{"formula": "reaction Ti(NH3)CpCl3* → Ti(NH2)CpCl3* + H* on N/Ti-terminated TiN(100)", "xc": "rev-vdW-DF2", "N-H bond length in the transition state (breaking bond) [Å]": 1.32, "magnitude of the imaginary vibrational wavenumber at the saddle point, slab kept rigid [cm⁻¹]": 1296, "Q_ads^TS (Bader, net) [e]": -0.81, "zero-point energy contribution to the forward activation barrier [eV]": -0.14}
{"formula": "CHNH2* ⟶ CHNH* + H* at the Si-terminated (011) facet of PtSi (lattice constants b < a < c)", "xc": "rev-vdW-DF2", "N-H bond length in the transition state (breaking bond) [Å]": 1.49, "magnitude of the imaginary vibrational wavenumber at the saddle point, slab kept rigid [cm⁻¹]": 1211, "Q_ads^TS (Bader, net) [e]": -0.65, "zero-point energy contribution to the forward activation barrier [eV]": -0.20}
{"formula": "decomposition of chemisorbed or physisorbed Hf(NH)Br to surface-bound HfNBr and H on Hf/N-terminated HfN(100)", "xc": "rev-vdW-DF2", "remark": "the program warned about an electronic state; the barrier may be too low, as DFT didn't follow the whole path", "N-H bond length in the transition state (breaking bond) [Å]": 1.48, "magnitude of the imaginary vibrational wavenumber at the saddle point, slab kept rigid [cm⁻¹]": 1251, "Q_ads^TS (Bader, net) [e]": -0.78, "zero-point energy contribution to the forward activation barrier [eV]": -0.12}
{"formula": "splitting of chemisorbed CH3NH into adsorbed CH3N and a hydrogen adatom on Si-terminated MoSi2(112) with the tetragonal structure", "xc": "rev-vdW-DF2", "N-H bond length in the transition state (breaking bond) [Å]": 1.57, "magnitude of the imaginary vibrational wavenumber at the saddle point, slab kept rigid [cm⁻¹]": 1124, "Q_ads^TS (Bader, net) [e]": -1.23, "zero-point energy contribution to the forward activation barrier [eV]": -0.18}
{"formula": "the reaction acac* + NH3* → Hacac* + NH2* on Mo(110)", "case": "Hacac: acetylacetone (enol), acac: acetylacetonate", "xc": "rev-vdW-DF2", "remark": "the barrier may be too low, as DFT didn't follow the whole path", "N-H bond length in the transition state (breaking bond) [Å]": 1.49, "O-H bond length in the transition state (forming bond) [Å]": 1.10, "magnitude of the imaginary vibrational wavenumber at the saddle point, slab kept rigid [cm⁻¹]": 416, "Q_ads^TS (Bader, net) [e]": -1.77, "zero-point energy contribution to the forward activation barrier [eV]": -0.11}
{"formula": "the reaction HN(CH3)2* → N(CH3)2* + H* on Si/Ti-terminated C54-TiSi2(131) (axes a < b < c)", "xc": "rev-vdW-DF2", "N-H bond length in the transition state (breaking bond) [Å]": 1.51, "magnitude of the imaginary vibrational wavenumber at the saddle point, slab kept rigid [cm⁻¹]": 1037, "Q_ads^TS (Bader, net) [e]": -0.44, "zero-point energy contribution to the forward activation barrier [eV]": -0.23}
{"formula": "reaction Ta((CH3)3CN)(NH3)* → Ta((CH3)3CN)(NH2)* + H* on N-terminated ε-TaN(10-11)", "xc": "rev-vdW-DF2", "N-H bond length in the transition state (breaking bond) [Å]": 1.33, "magnitude of the imaginary vibrational wavenumber at the saddle point, slab kept rigid [cm⁻¹]": 1233, "Q_ads^TS (Bader, net) [e]": 0.42, "zero-point energy contribution to the forward activation barrier [eV]": -0.16}
{"formula": "elementary step CH2CNHC* + * → CH2CNC* + H* on Rh(111)", "xc": "rev-vdW-DF2", "N-H bond length in the transition state (breaking bond) [Å]": 1.47, "magnitude of the imaginary vibrational wavenumber at the saddle point, slab kept rigid [cm⁻¹]": 1295, "Q_ads^TS (Bader, net) [e]": -0.50, "zero-point energy contribution to the forward activation barrier [eV]": -0.18}
{"formula": "surface reaction NH2_ads + O_ads → NH_ads + OH_ads on Si-terminated Mo3Si(110)", "xc": "rev-vdW-DF2", "N-H bond length in the transition state (breaking bond) [Å]": 2.19, "H-O bond length in the transition state (forming bond) [Å]": 0.98, "magnitude of the imaginary vibrational wavenumber at the saddle point, slab kept rigid [cm⁻¹]": 100, "Q_ads^TS (Bader, net) [e]": -2.03, "zero-point energy contribution to the forward activation barrier [eV]": -0.07}
{"formula": "formation of NH2* and OH* from NH3* and O* on the Si-terminated (011) facet of IrSi (unit cell with b < a < c)", "xc": "rev-vdW-DF2", "remark": "the saddle is mainly another motion than the bond's breaking", "N-H bond length in the transition state (breaking bond) [Å]": 1.09, "H-O bond length in the transition state (forming bond) [Å]": 1.61, "magnitude of the imaginary vibrational wavenumber at the saddle point, slab kept rigid [cm⁻¹]": 88, "Q_ads^TS (Bader, net) [e]": -1.35}
{"formula": "the reaction Mo(NH)(OH)* → Mo(OH)N* + H* on Mo/N-terminated β-Mo2N(001)", "xc": "rev-vdW-DF2", "N-H bond length in the transition state (breaking bond) [Å]": 1.50, "magnitude of the imaginary vibrational wavenumber at the saddle point, slab kept rigid [cm⁻¹]": 1318, "Q_ads^TS (Bader, net) [e]": -0.79, "zero-point energy contribution to the forward activation barrier [eV]": -0.17}
{"formula": "CNH2(ads) → CNH(ads) + H(ads) on Al-terminated Al3Ti(110)", "xc": "rev-vdW-DF2", "N-H bond length in the transition state (breaking bond) [Å]": 1.44, "magnitude of the imaginary vibrational wavenumber at the saddle point, slab kept rigid [cm⁻¹]": 1443, "Q_ads^TS (Bader, net) [e]": -2.29, "zero-point energy contribution to the forward activation barrier [eV]": -0.23}
{"formula": "NH(ads) + O(ads) → OH(ads) + N(ads) on Al/Ir-terminated IrAl(110)", "xc": "rev-vdW-DF2", "N-H bond length in the transition state (breaking bond) [Å]": 1.44, "H-O bond length in the transition state (forming bond) [Å]": 1.18, "magnitude of the imaginary vibrational wavenumber at the saddle point, slab kept rigid [cm⁻¹]": 1306, "Q_ads^TS (Bader, net) [e]": -2.14, "zero-point energy contribution to the forward activation barrier [eV]": -0.13}
{"formula": "surface reaction NH2* + O* ⟶ NH* + OH* on the Ni(111) slab", "xc": "rev-vdW-DF2", "N-H bond length in the transition state (breaking bond) [Å]": 1.35, "H-O bond length in the transition state (forming bond) [Å]": 1.22, "magnitude of the imaginary vibrational wavenumber at the saddle point, slab kept rigid [cm⁻¹]": 1526, "Q_ads^TS (Bader, net) [e]": -1.21, "zero-point energy contribution to the forward activation barrier [eV]": -0.18}
{"formula": "CH2C(CH2)NH2(ads) → CH2C(CH2)NH(ads) + H(ads) on Si-terminated NiSi2(111)", "xc": "rev-vdW-DF2", "N-H bond length in the transition state (breaking bond) [Å]": 1.49, "magnitude of the imaginary vibrational wavenumber at the saddle point, slab kept rigid [cm⁻¹]": 765, "Q_ads^TS (Bader, net) [e]": -1.30, "zero-point energy contribution to the forward activation barrier [eV]": -0.19}
{"formula": "the reaction CH3N(CH)NH* → CH3N(CH)N* + H* on Pt(111)", "xc": "rev-vdW-DF2", "N-H bond length in the transition state (breaking bond) [Å]": 1.44, "magnitude of the imaginary vibrational wavenumber at the saddle point, slab kept rigid [cm⁻¹]": 1078, "Q_ads^TS (Bader, net) [e]": -0.03, "zero-point energy contribution to the forward activation barrier [eV]": -0.23}
{"formula": "the reaction N2H4* → NH2NH* + H* on Cu(111)", "xc": "rev-vdW-DF2", "N-H bond length in the transition state (breaking bond) [Å]": 1.67, "magnitude of the imaginary vibrational wavenumber at the saddle point, slab kept rigid [cm⁻¹]": 867, "Q_ads^TS (Bader, net) [e]": -0.31, "zero-point energy contribution to the forward activation barrier [eV]": -0.23}
{"formula": "the reaction CHNH* → HCN* + H* on Si-terminated CoSi2(111)", "xc": "rev-vdW-DF2", "N-H bond length in the transition state (breaking bond) [Å]": 1.53, "magnitude of the imaginary vibrational wavenumber at the saddle point, slab kept rigid [cm⁻¹]": 1325, "Q_ads^TS (Bader, net) [e]": -1.64, "zero-point energy contribution to the forward activation barrier [eV]": -0.19}
{"formula": "the reaction NH2NH* → NHNH* + H* on Ru(10-15)", "xc": "rev-vdW-DF2", "N-H bond length in the transition state (breaking bond) [Å]": 1.42, "magnitude of the imaginary vibrational wavenumber at the saddle point, slab kept rigid [cm⁻¹]": 1253, "Q_ads^TS (Bader, net) [e]": -0.52, "zero-point energy contribution to the forward activation barrier [eV]": -0.23}
{"formula": "elementary step CH2NH* + * → CH2N* + H* on W(110)", "xc": "rev-vdW-DF2", "N-H bond length in the transition state (breaking bond) [Å]": 1.40, "magnitude of the imaginary vibrational wavenumber at the saddle point, slab kept rigid [cm⁻¹]": 1227, "Q_ads^TS (Bader, net) [e]": -1.00, "zero-point energy contribution to the forward activation barrier [eV]": -0.13}
{"formula": "the reaction CHNH* → HCN* + H* on Si-terminated Mo5Si3(110)", "xc": "rev-vdW-DF2", "N-H bond length in the transition state (breaking bond) [Å]": 1.58, "magnitude of the imaginary vibrational wavenumber at the saddle point, slab kept rigid [cm⁻¹]": 1137, "Q_ads^TS (Bader, net) [e]": -1.43, "zero-point energy contribution to the forward activation barrier [eV]": -0.22}
{"formula": "surface reaction NH3_ads + Cl_ads → NH2_ads + HCl_ads on Si-terminated TaSi2(10-12)", "xc": "rev-vdW-DF2", "N-H bond length in the transition state (breaking bond) [Å]": 1.76, "H-Cl bond length in the transition state (forming bond) [Å]": 1.36, "magnitude of the imaginary vibrational wavenumber at the saddle point, slab kept rigid [cm⁻¹]": 124, "Q_ads^TS (Bader, net) [e]": -0.76, "zero-point energy contribution to the forward activation barrier [eV]": -0.17}
{"formula": "N2H4* → NH2NH* + H* on Ir(111) precovered with 3.9 NH/nm²", "case": "surface cell area 1.03 nm²", "xc": "rev-vdW-DF2", "remark": "the layer has a lower arrangement that the search missed; the search may have missed a lower arrangement of the layer", "N-H bond length in the transition state (breaking bond) [Å]": 1.44, "magnitude of the imaginary vibrational wavenumber at the saddle point, slab kept rigid [cm⁻¹]": 1143, "Q_ads^TS (Bader, net) [e]": 0.01, "zero-point energy contribution to the forward activation barrier [eV]": -0.20}